Simulation summary

- gas-phase reaction Zn(NEtMe)2 + H2O → Zn(NEtMe)(OH) + HNEtMe: transition-state theory on r2SCAN-D4//PBE0-D3(BJ) (remark: not checked against measurements; the saddle lies below the separated products; the reactants first form a complex; the barrier from the reactants' complex may be much higher) log10 of the rate per molecule in s⁻¹ at a co-reactant partial pressure of 100 Pa and 200 °C 6.0, log10 of the rate per molecule in s⁻¹ at a co-reactant partial pressure of 100 Pa and 300 °C 5.3, log10 of the rate per molecule in s⁻¹ at a co-reactant partial pressure of 100 Pa and 400 °C 4.9
- InGaZnO₄ in a low-density amorphous state at 5.53 g/cm³, O atom (bonded to 2 In and 1 Zn; 2.76 Å from the defect) at an O vacancy holding one H (charge -1; as H on metal; the missing O was bonded to 2 In and 1 Zn; nearest metals In at 2.0 Å, In at 2.1 Å, Zn at 2.7 Å, Zn at 3.5 Å and In at 3.6 Å): HSE06 on r2SCAN geometries (remark: such values missed their lab check; a learned potential made the glass; it may ionize in a larger cell; metals trap two of the electrons, and in HSE06 such forms are almost never as stable as charge +1) ¹⁷O quadrupole coupling constant (C_Q) 4.78 MHz
- orthorhombic LaAg₂ (Imma), relaxed using the r2SCAN functional, a the shortest axis and c the longest: LAK (ρ₀λ)_a, constant mean free path 13.5 ×10⁻¹⁶ Ω m², product of bulk resistivity and electron mean free path for current along b, with constant mean free path 16.9 ×10⁻¹⁶ Ω m², ρ₀λ product along c (constant mean free path approximation) 15.5 ×10⁻¹⁶ Ω m², ρλ (constant λ, from direction-averaged σ) 15.2 ×10⁻¹⁶ Ω m²
- HCOOH* → COOH* + H* on Ir(111) precovered with 11.6 F/nm², 1.03 nm² surface supercell: harmonic transition-state theory on r2SCAN+rVV10//rev-vdW-DF2 (remark: the same calculation in rev-vdW-DF2 missed its lab check on clean surfaces' barriers; any barrier to entering the layer is left out) log10 of the reactive sticking coefficient at 300 °C, neglecting site blocking by the layer 0.0
- bare Ru(0001) surface, inhibitor layer of pyridine (bound by pyridine → pyridine*), 0.6 molecules per nm² in a 1.57 nm² surface cell: transition-state theory on r2SCAN+rVV10 (remark: this method missed its lab check on layers' densities and losses) log10[k_des,mol (s⁻¹)] at 150 °C -15.9, log10[k_des,mol (s⁻¹)] at 250 °C -9.4, log10[k_des,mol (s⁻¹)] at 350 °C -5.1, log10[k_des,mol (s⁻¹)] at 450 °C -1.9
- TaSi₂(101̄2) slab with one B atom substituted at the Ta site 0.8 Å below its Si-terminated surface, optimized geometry has B off its nominal site: rev-vdW-DF2 (remark: a host atom moved far off its site; metastable, as the impurity lies lower away from the site) h_B above the clean-surface top atomic plane -1.01 angstrom, off-site displacement of B 1.09 angstrom, distance between B and the closest Si atom 2.02 angstrom, net Bader charge of B -1.55 e, maximum host-atom displacement Δr_max 1.27 angstrom
- surface step Al(CH₃)₃* + RuF₅* → Al(CH₃)₃F* + RuF₄* on the aluminum-terminated (100) face of RuAl: harmonic transition-state theory on r2SCAN+rVV10//rev-vdW-DF2 (remark: the same calculation in rev-vdW-DF2 missed its lab check on barriers; a lower minimum lies just before the saddle; DFT didn't follow the whole path) common logarithm of the rate constant of the forward reaction in s⁻¹ per site, at 200 °C and unit coverages 11.4, common logarithm of the rate constant of the forward reaction in s⁻¹ per site, at 300 °C and unit coverages 11.8, common logarithm of the rate constant of the forward reaction in s⁻¹ per site, at 400 °C and unit coverages 12.2
- amorphous Ga-Zn oxide (Ga:Zn = 5:1), O atom (bonded to 3 Ga; 2.69 Å from the defect) at interstitial H (charge -1; as a hydroxyl; nearest metals Ga at 2.6 Å, Zn at 2.7 Å, Ga at 3.1 Å, Ga at 3.2 Å and Ga at 3.3 Å): LAK on r2SCAN geometries (remark: such values missed their lab check; a learned potential made the glass; metals trap two of the electrons, and in HSE06 such forms are almost never as stable as charge +1; includes a lasting rearrangement of the glass) ¹⁷O quadrupole coupling constant (C_Q) 4.30 MHz
- amorphous HfO2 with 6.7 OH per nm², reaction [C4H9O3P]H* + Hf(NEtMe)4 → [C4H9O3P]Hf(NEtMe)3* + HNEtMe (Hf(NEtMe)4 = tetrakis(ethylmethylamido)hafnium) at a full inhibitor layer of butylphosphonic acid (bound by BuPO3H2 + OH* → PC4H10O3* + H2O; 3.3 per nm²), less one molecule per cell,, 1.19 nm² cell: ωB97M-V//r2SCAN+rVV10 (remark: not checked against measurements; an unconfirmed saddle; one patch of a glass that a learned potential made) transition-state energy relative to the separated reactants -0.80 eV, energy barrier with respect to the adsorbed state 0.63 eV
- aqueous [Ga(H3SiO4)(OH)(H2O)4]⁺, octahedral, singlet, ligand bound by 1 O, protonated at O ×3; ligand, in any protonation state: silicate: ωB97M-V/SMD//B3LYP-D4 with no outer waters Ga–ligand Wiberg bond order (O donor) 0.56, WBI(Ga–OH) 0.66, lowest Ga–H2O bond order (Wiberg) 0.32, Ga–H₂O Wiberg bond order (highest value) 0.33
- homogeneous gas reaction in which CuCl oxidatively adds H₂ to afford CuH₂Cl: ωB97X-D3(BJ) (remark: a species has a lower, rearranged form; a species is a high-lying triplet, not what would really form) interatomic distance across the former H–H bond in the product 2.93 angstrom, Mayer bond order of the broken H–H bond in the product 0.00, length of the new copper–hydrogen bond in the reaction product 1.57 angstrom, MBO of the newly formed Cu–H bond in the product 0.67, Hirshfeld partial charge on Cu in the reaction product 0.44 e
- unsupported (101̄0) nanosheet of 6 cation layers taken from the wurtzite polymorph of AlN (P6_3mc), lateral cell dimensions optimized, as-cut areas used, no adsorbates: r2SCAN+rVV10 (remark: not checked against measurements) polar displacement at the film center normalized to the bulk value (along the bulk polar direction) 100 %, absolute in-plane polar displacement of the cations with respect to the anions at mid-film 0.590 angstrom, absolute value of the out-of-plane polar displacement u_OOP (cations relative to anions, slab centre) 0.000 angstrom